## InMe3 adsorbed on α-cristobalite SiO2(101) with 4.9 Si-CH3 per nm², coverage 0.61 per nm², intact
r²SCAN+rVV10 results
shortest nonbonded distance from adsorbate In to surface H: 3.07 Å